Computed values

NbSnTe4 in P3m1, cell parameters taken from VSnTe4 | PBE+D3(BJ) | density of states within about 0.2 eV of the Fermi level: 0.778 states/eV per atom
Ge2SbGaTe5 in P3m1, [0001] axis strained uniaxially by -1.2% | rev-vdW-DF2 | density of states within about 0.2 eV of the Fermi level: 0.279 states/eV per atom | energy relative to the unstrained cell: 0.390 meV/atom | uniaxial stress, positive in tension: -0.394 GPa
Mo2PTe2 in R-3m | PBE+D3(BJ) | density of states within about 0.2 eV of the Fermi level: 0.957 states/eV per atom | spin polarisation near the Fermi level: 34.03 % | largest spin moment on one atom: 0.288 μB
CuS in P42/mmc, [110] axis strained uniaxially by +1% | PBEsol | density of states within about 0.2 eV of the Fermi level: 0.393 states/eV per atom | mean Fermi velocity: 6.234 10⁵ m/s